r2SCAN on HSE06 geometries gives manganese incorporated on the gallium sublattice complexed with lithium incorporated on the gallium sublattice in hexagonal GaN (charge +1, spin 1/2, about Cs symmetry, nucleus: Mn with 4 N at 1.72 to 1.83 Å, part of the defect and with the most spin) (remark: the ground state is unsure; may not be the lowest state of this charge; may be spin-contaminated) a net spin within the atom's Voronoi cell of 1.938 electrons.
PBEsol on rescaled r2SCAN geometries predicts that a boron interstitial in NbAl$_3$ in I4/mmm (lowest-energy site, B coordinated by 4 Al and 2 Nb, B from B$_2$H$_6$ with H$_2$ as by-product) (remark: not checked against measurements) has an E$_{sol}$ (no ZPE) of 1.62 eV and a solution energy including r2SCAN zero-point energy of 1.32 eV.
optB88-vdW//rev-vdW-DF2 predicts that the surface reaction SiH$_3$CH$_3$(a) → CH$_3$(a) + SiH$_3$(a) on Si-terminated NbSi$_2$(10-12) with I preadsorbed at 5.2 atoms nm⁻² (1.53 nm² of surface per periodic cell) (remark: the same calculation in rev-vdW-DF2 missed its lab check on clean surfaces' barriers; the surface itself rearranges; the layer rearranges into a higher form than its reference, and a lower one may exist; a lower path, on which other bonds change too, may exist) has an E$_a$,app (from the gas-phase reactant) of 1.66 eV.
DD-PBE0 on HSE06 geometries gives a substitutional manganese impurity in diamond (C) (charge 0, spin 1/2, about D2d symmetry, nucleus: C with 3 C at 1.51 Å and 1 Mn at 1.76 Å, 1.76 Å from the atom with the most spin, mean of 4 alike) an isotropic ¹³C hyperfine coupling constant of -21.4 MHz, a dipolar ¹³C hyperfine coupling constant T (A∥ = a$_{iso}$ + 2T) of -1.12 MHz and a net spin within the atom's Voronoi cell of -0.025 electrons.
HSE06 predicts that Sn_In with added F near the a-HfO$_2$/a-In$_2$O$_3$ interface (at a depth of 3.0 Å in amorphous In$_2$O$_3$ from interface 1) (remark: one site in one model; not checked against measurements) has an energy to release F to an interstitial site 5.8 Å into amorphous In$_2$O$_3$, Fermi level at the CBM of amorphous In$_2$O$_3$ of 0.09 eV.
ωB97M-V//ωB97X-D3(BJ) predicts that gas-phase ligand exchange between TiF$_4$ and GeH$_4$ to form TiHF$_3$ and GeH$_3$F (remark: not checked against measurements) has a molar reaction enthalpy Δ$_r$H at T = 298 K of 136.2 kJ/mol, a ΔG of reaction at 100 °C and 1 bar of 126.1 kJ/mol, a ΔG of reaction at 200 °C and 1 bar of 123.3 kJ/mol, a ΔG of reaction at 300 °C and 1 bar of 120.6 kJ/mol and a ΔG of reaction at 400 °C and 1 bar of 117.8 kJ/mol.
PBEsol on r2SCAN+rVV10 geometries gives a free film of body-centred tetragonal (P42/mnm) ZnO (water chemical potential of -1.5 eV referenced to the isolated H2O molecule at 0 K, from bulk and surface energies alone) (remark: the same calculation in r2SCAN+rVV10 missed its lab check; rough under about 2 nm) a thickness below which it is more stable than the wurtzite (P63mc) phase (at that phase's density) of 1.5 nm.
LDA gives zincblende Zn$_{0.67}$Mg$_{0.33}$O with 12.5% La and 6.25% charge-compensating vacancies on the cation sublattice (σ = 0, single SQS configuration, Zn$_{23}$Mg$_{16}$La$_6$O$_{48}$) (remark: not checked against measurements) a relative energy (wurtzite phase = 0) of 20.5 meV per formula unit.
HSE06 on r2SCAN geometries gives an O atom (bonded to 1 In and 2 Ga; 3.57 Å from the defect) at an O vacancy (charge +2; the missing O was bonded to 1 In and 2 Ga; nearest metals Ga at 2.1 Å, In at 2.1 Å, Ga at 2.6 Å, Ga at 3.0 Å and In at 3.5 Å) in amorphous In-Ga-Zn-O (In:Ga:Zn = 1:4:1) (remark: such values missed their lab check; a learned potential made the glass) a ¹⁷O C_Q of 4.75 MHz.
PBEsol ΔSCF on r2SCAN+rVV10 geometries predicts that an N atom (bonded to 2 C and Sn, and to Ni of the surface; one of 2 alike) of intact adsorbed Sn(NMe2)4 on clean NiSi(010) surface (indexed in Pnma with b as the shortest axis) (at a coverage of 0.44/nm²) (remark: its lab check passed, but had no case like this; the thin slab distorts; the surface is metastable, as it has a lower form; at best metastable, as a reacted form is lower) has a binding energy of the N 1s photoemission line (zero at the Fermi level, calibrated using one measured line) of 397.53 eV.
harmonic transition-state theory on optB88-vdW//rev-vdW-DF2 gives the reaction SiHCl3* → SiHCl2* + Cl* on Si-terminated MnP-type RhSi(011) (axes b < a < c) precovered with 10.1 F per nm² (1.58 nm² cell) (remark: the same calculation in rev-vdW-DF2 missed its lab check on clean surfaces' barriers; the surface itself rearranges; the layer rearranges into a lower form than its reference; the layer has a lower arrangement that the search missed; counts from the reactant's rearranged layer; the top may be too high, as its layer is in a higher form than the reactant's; may include a further rebuilding of the surface) a log10(k$_f$/s⁻¹) at 200 °C of -9.3, a log10(k$_f$/s⁻¹) at 300 °C of -5.6 and a log10(k$_f$/s⁻¹) at 400 °C of -3.0.
r²SCAN gives an additional F atom in a-Ti$_{35}$Si$_{22}$N$_{43}$ (in one cell, at the most stable site, with nearby atoms Si 1.70, Ti 2.28, Ti 2.61, Ti 2.67 Å away) (remark: a most stable site has a host atom moved to another place, and a lower one may have been missed; a learned potential made the glass) a F vibrational frequency (frozen host, lowest of three modes) of 222 cm^-1, a F local vibrational mode (LVM) frequency (middle of three, fixed host) of 289 cm^-1 and a ν$_{max}$ of the three F modes (host fixed) of 535 cm^-1.
r2SCAN on PBEsol geometries predicts that Si_Ta at a ⟨100⟩-type edge dislocation in Ta in Im-3m (Burgers vector b = ⟨100⟩, ξ = ⟨011⟩, glide on (011), linear defect density of 1 per 9.3 Å) (remark: this method missed its lab check) has a defect–dislocation binding energy, positive for attraction of 2.36 eV.
HSE06 ΔSCF on r2SCAN+rVV10 geometries gives an N atom (bonded to H and 2 C, and to Si of the surface) of intact adsorbed HNMe2 on bare Si0.5Ge0.5(100), with buckled dimers (p(2×2)) (coverage 0.82 per nm²) (remark: one random arrangement of the alloy) a N 1s core-level binding energy (CLBE, from the surface's pre-adsorption vacuum level, aligned to one measured peak) of 406.19 eV.
DD-PBE0 on HSE06 geometries predicts that Al on Ti's site next to a vacancy of O in tetragonal SrTiO3 in I4/mcm (charge +2, spin 1/2, on the O site with 4 Sr and 2 Ti at a mean 2.49 Å, about C1 symmetry, nucleus: O with 2 Ti at 1.93 to 2.00 Å and 3 Sr at 2.60 to 2.81 Å, 2.89 Å from the atom with the most spin, mean of 2 alike) (remark: some of the distortion may be the host's own) has a ¹⁷O isotropic hyperfine coupling constant of -4.46 MHz, a uniaxial hyperfine constant b of the oxygen-17 nucleus (A∥ = a + 2b) of -4.32 MHz, a ¹⁷O quadrupolar coupling constant C$_Q$ of -1.24 MHz and a net spin within the atom's Voronoi cell of 0.025 electrons.
transition-state theory on PBEsol gives a single Pd adatom at a close-packed step on the Nb(110) surface (remark: the same calculation in r2SCAN+rVV10 missed its lab check on barriers) a per-path rate constant for interlayer hopping down the step at 25 °C of 5.6e-06 s⁻¹, a per-path rate constant for interlayer hopping down the step at 100 °C of 0.018 s⁻¹, a per-path rate constant for interlayer hopping down the step at 250 °C of 180 s⁻¹ and a per-path rate constant for interlayer hopping down the step at 400 °C of 30000 s⁻¹.
HSE06 predicts that a gold interstitial in ferroelectric LiTaO$_3$ (atoms exchanged with reservoirs of the pure elements) (remark: a lower state may be missing; the guest may have taken a host atom's site; not checked against measurements) has an energy of defect formation with the Fermi level at the gap centre of 3.72 eV, a lowest-formation-energy charge state at midgap of 1 e, an E$_f$(q = +4, E$_F$ = E$_{VBM}$) of -5.11 eV, an E$_f$(q = +3, E$_F$ = E$_{VBM}$) of -3.28 eV, an E$_f$(q = +1, E$_F$ = E$_{VBM}$) of 1.01 eV and an E$_f$(q = 0, E$_F$ = E$_{VBM}$) of 6.10 eV.
HSE06 predicts that rhodium incorporated on the cadmium sublattice in zinc-blende CdS in F-43m (remark: a charge may not be stable) has a maximum stable charge state of 2 e.
harmonic transition-state theory on RPBE//rev-vdW-DF2 gives the reaction NH3* + F* → NH2* + HF* on Al/Cu-terminated η2-CuAl(001) (axes b < c < a) a log10 of the reverse rate constant in s⁻¹ at 300 °C, per site at unit coverages of 9.1.
r²SCAN predicts that Hf in P63/mmc (in tension along [10-10], other stresses relaxed) (remark: this method missed its lab check; in r2SCAN an instability sets in before the peak) has an ideal tensile strength (ITS, first local maximum in true stress) of 13.9 GPa and an ideal strength to Young's modulus ratio of 0.086.
PBEsol ΔSCF on r2SCAN geometries predicts that a boron antisite on the nitrogen site complexed with a boron antisite on the nitrogen site in hexagonal BN (at the measured lattice, charge -2, atom: N with 3 B at 1.38 to 1.44 Å, 2.5 Å from the defect) (remark: such values missed their lab check) has a N 1s binding energy shift with respect to the pristine bulk of -2.74 eV.
RPBE on rescaled r2SCAN geometries gives a free-standing 0.57 nm thick (001) film of TaP in I41md (4 atomic layers, unlike faces with the top one Ta-terminated, with 9 N atoms/nm² adsorbed in an ordered layer on the top face, 300 K, current along the more conductive in-plane <100> axis) (remark: not checked against measurements) a ballistic conductance per unit width for a Fermi level shift of -0.2 eV of 7.37 G₀/nm, a ballistic conductance per unit width for a Fermi level shift of -0.1 eV of 8.46 G₀/nm, a ballistic conductance per unit width for a Fermi level shift of +0.1 eV of 4.74 G₀/nm and a ballistic conductance per unit width for a Fermi level shift of +0.2 eV of 3.91 G₀/nm.
r2SCAN + T-matrix and Boltzmann transport predicts that carbon incorporated on the indium sublattice in w-InN (off-site C, q = +1, direction-averaged, carrier scattering not included) (remark: this method missed its lab check on dopants that give free carriers; the defect's scattering is probably a little low) has a defect concentration n$_d$ that lowers κ$_L$ by 10% at room temperature of 1.3e+18 per cm³ and a defect concentration n$_d$ that lowers κ$_L$ by 50% at room temperature of 1.8e+19 per cm³.
HISS gives O_i near the amorphous SiO$_2$/amorphous InGaZnO$_4$ interface, model 2 (4.0 Å into the amorphous InGaZnO4 from interface 2, bonded to 2 In + 1 Zn at charge +2, bonded to 2 In + 1 Zn at charge -2, Fermi level at the VBM of amorphous InGaZnO4, against O2 molecules) (remark: one site in one model; the defect moves or rebonds away from this site; not converged with the cell's size; its depth differs with its charge; not checked against measurements) a defect formation energy in charge state -1 of 3.23 eV.